We ran HSE06 on r2SCAN geometries on a Zn atom (bonded to 5 O at 2.05 to 2.10 Å) in amorphous mixed oxide of indium, gallium and zinc in the atomic proportions 1:1:2 (defect-free, quenched sample 6) (remark: such values missed their lab check; a learned potential made the glass) and found that its quadrupole coupling C_Q of ⁶⁷Zn is 19.0 MHz. We ran PBEsol + Landauer transport on the Σ21 (111) twist grain boundary in fcc Ir (remark: the same calculation in r2SCAN missed its lab check) and found that its specific resistance is 0.432 fΩ m², its mean electron reflection probability is 45.3 % and its Landauer conductance per area is 1.048 ×10¹⁵ S/m².